Calculated properties

Hf1 Ni2 Si4 Zr1 [#6], ε_biax = +0.75% in the (001) plane / GGA-PBEsol / mean density of states in a window of roughly ±0.2 eV centred on E_F: 0.294 states/eV per atom / strain energy E_s: 1.111 meV/atom / average in-plane stress (tensile positive): 1.813 GPa
ordered MoS₁.₅Se₀.₅, 2D slab, +1.2% in-plane biaxial strain / Stillinger-Weber (force field) / strain energy E_s: 3.291 meV/atom / mean in-plane stress (σ_xx + σ_yy)/2 (negative in compression): 1.466 N/m
Cd3ZnS2Se2 [R3m] / PET-OMat-S (machine-learned potential) / V/N: 26 Å^3/atom
Cd3 P1 Sb1 [#156], external pressure of 2 GPa / TPSS / mean density of states in a window of roughly ±0.2 eV centred on E_F: 0.256 states/eV per atom
Mg2PBr [R3m], on the lattice of Mg2PI / r2SCAN+D3(BJ) / computed band gap: 0.9 eV
C6 Si5 Sn1 [#5], external pressure of 5 GPa / GLLB-SC / computed band gap: 2.5 eV
Ge2 Pd6 Si1 [#189], ε_biax = +2.4% in the (0001) plane / GGA-PBE / unit-cell edge length a: 6.858 Å / unit-cell edge length c: 3.347 Å / density: 9.889 g/cm^3 / ⟨d_NN⟩: 2.549 Å / minimum first-shell coordination distance d_min of Si: 2.452 Å / maximum first-shell bond length around silicon: 2.663 Å
Cu3 Pt2 [#164] / SevenNet-0 (machine-learned potential) / elastic constant C11: 152.0 GPa / elastic constant C12: 143.4 GPa / elastic constant C13: 82.92 GPa / elastic constant C33: 238.2 GPa / elastic constant C44: -8.72 GPa
Ge2 O6 Sn1 Ti1 [#25] / GGA-PBE / CBM effective mass: 0.47 m₀
Ga1 La1 O3 [#74] / SevenNet-l3i5 (machine-learned potential) / relative total energy (Pm3̄m phase taken as zero): -55.73 meV/atom
fluorite TiO2 [Fm-3m] / GGA-PBE / formation energy: -2.8 eV/atom; vs measured: TiO2 (phase not stated): formation enthalpy -944 kJ/mol, or -3.261 eV/atom (298 K)
cubic perovskite BaTiO₃, ε_biax = +1% in the (111) plane / GGA-PBE / CBM effective mass: 0.61 m₀; vs measured: unstrained BaTiO3 (phase not stated): electron mass 10 m_e (smallest effective mass, slightly oxygen-deficient)